Calculated properties

According to HSE06, Ti10B3C3Si4 (P2/m) (remark: doubtful: it includes the strain energy of another functional's geometry) has a formation energy of -0.76 eV atom⁻¹.

According to r2SCAN, Ni2CaO5 (Pmmn) has a formation energy of -1.39 eV atom⁻¹.

At the r2SCAN+D3(BJ)-ATM+SOC level, Sc3InN4 (Pmmn) shows a formation energy of -1.67 eV atom⁻¹.

According to rVV10, Nb2PdTe4Se2 (Cm) has a formation energy of -0.44 eV atom⁻¹.

According to r2SCAN, Zn2PAt (I-42d) has a formation energy of -0.48 eV atom⁻¹.

At the r2SCAN+rVV10 level, Sc2As (P-62m) (remark: doubtful: it includes the strain energy of another functional's geometry) shows a formation energy of -1.10 eV atom⁻¹.

At the LDA level, an ultrathin sheet of CoTeI (C2/m) (1 layer) shows a formation energy of -0.21 eV atom⁻¹.

At the HSE06 level, Pb2MgSSe2 (Imm2) shows a formation energy of -0.82 eV atom⁻¹.